DFT results

a-InGaZnO₄ at a low density of 5.24 g/cm³, O atom (bonded to 1 Ga and 2 Zn; to 1 In and 2 Zn without the defect; 2.41 Å from the defect) at an O vacancy (charge +2; the missing O was bonded to 2 Ga and 1 Zn; nearest metals Ga at 1.8 Å, Ga at 2.0 Å, Zn at 2.3 Å, Zn at 3.0 Å and Zn at 3.7 Å) by HSE06 on r2SCAN geometries (remark: such values missed their lab check; a learned potential made the glass; includes a lasting rearrangement of the glass) → ¹⁷O quadrupolar coupling constant C_Q 4.57 MHz